Computed values

Task: estimate the HSE06 result for InGa5ScSb7 (space group R3m) (on the lattice of InGa5AlSb7).
Answer: calculated direct band gap 0.773 eV